Calculated properties

DFT-LDA gives ScZrTaO6 (P42nm) (remark: doubtful: it includes the strain energy of another functional's geometry) an E_form of -3.61 eV per atom. PET-OMat-S (machine-learned potential) predicts that Sc3As2Se (Immm) has a V/N of 20.6 A^3/atom. HSE06 hybrid DFT predicts that Co substituting for Ir in LiSr3IrO6 (R-3c) (1 in 4) has a M_tot per cell of 8 μ_B and a max. atomic spin moment m_s of 1.614 μ_B. r2SCAN meta-GGA gives Hf6ZnGa2 (P-62m) a cell parameter a of 7.711 angstrom and a lattice constant c of 3.422 angstrom. DFT (PBEsol) predicts that a thallium atom occupying an indium lattice site (site 2 of 3) in Pt3In2 (P63/mmc) (1 in 16) has an energy of substitution of 0.95 eV. HSE06 hybrid DFT gives neutral zirconium on the vanadium site in VZrCN (R-3m) (32-atom cell, from the pure elements) (remark: doubtful: it includes the strain energy of another functional's geometry) an E_f of -2.26 eV. HSE06 hybrid DFT predicts that a tungsten atom occupying a copper lattice site in 3R-LaCuO2 (1 in 8) (remark: doubtful: the run may have ended in a false, metastable or unconverged electronic or spin state) has a computed largest gap near E_F of 0.948 eV and a computed energy gap between occupied and unoccupied states of 0.000 eV. r2SCAN+D4 predicts that neutral arsenic on the silver site in SrCaAg2As2 (P-3m1) (24-atom cell, from the pure elements) has an E_f of 0.92 eV. DFT-LDA predicts that La substituting for Nb in δ′-NbN (P63/mmc) (1 in 18) has an electronic density of states near the Fermi level (within about 0.4 eV) of 0.276 states/eV per atom. DFT-LDA predicts that the (100) surface of Ni2CuIn (I-4m2) (9.3 Å film) (remark: doubtful: it includes the strain energy of another functional's geometry) has a γ_surf of 1.93 J/m². DFT (PBEsol) gives Ag substituting for Zn in HgZnSe2 (P-4m2) (1 in 8) an energy of substitution of 1.61 eV. DFT (PBEsol) gives a copper atom occupying a platinum lattice site (next to 2 Ga, 8 Pt and 2 Y) in YPt6Ga (P4/mmm) (1 in 24) an electronic density of states near the Fermi level (within about 0.4 eV) of 0.543 states/eV per atom. vdW-DF2 predicts that Cu10Sn3 (P63/m) (remark: doubtful: it includes the strain energy of another functional's geometry) has an E_form of 0.22 eV per atom. PET-OMat-S (machine-learned potential) predicts that Cd substituting for Co in Ta2Co (I4/mcm) (1 in 8) has an energy of substitution of 2.91 eV. r2SCAN meta-GGA gives a cadmium atom occupying a tin lattice site in ScAgSn (P63mc) (1 in 12) a cell parameter a of 4.583 angstrom, a lattice constant c of 7.086 angstrom, an average distance from the dopant site to its 10 nearest neighbors of 2.989 angstrom and a ΔV/V (per-atom volumes) of -0.096 %. HSE06 hybrid DFT predicts that a neutral Cu interstitial in InGaAl3As5 (Cm) (30-atom cell) has a computed largest gap near E_F of 1.744 eV and a computed energy gap between occupied and unoccupied states of 0.000 eV. DFT (PBEsol) predicts that a cobalt atom occupying a copper lattice site in Cu2GaAl3 (P-4m2) (1 in 8) has an electronic density of states near the Fermi level (within about 0.4 eV) of 0.340 states/eV per atom. HSE03 gives a carbon atom occupying a boron lattice site in YNi3AuB (P-31m) (1 in 6) an electronic density of states near the Fermi level (within about 0.4 eV) of 0.360 states/eV per atom. TM predicts that a rhenium atom occupying an aluminum lattice site (site 3 of 3) in WAl5 (P6322) (1 in 30) has an electronic density of states near the Fermi level (within about 0.4 eV) of 0.284 states/eV per atom. WC predicts that an aluminum atom occupying an yttrium lattice site in YAuO2 (P63/mmc) (1 in 8) has an energy of substitution of 2.74 eV. vdW-DF2 predicts that Fe6MnCo2 (R-3) has a magnetization M of 2.16 μB/atom. HSE06+D3 predicts that a sheet of Hf2ZrSe4Te2 (Cm) (2 layers) has a computed VBM–CBM gap of 0.48 eV. EAM (force field) gives PtCo2Cu3 (Pm) a V/N of 11.7 A^3/atom. optB88-vdW predicts that Pb substituting for Sn in Sc2Pd2Sn (P4/mbm) (1 in 6) has an electronic density of states near the Fermi level (within about 0.4 eV) of 0.594 states/eV per atom.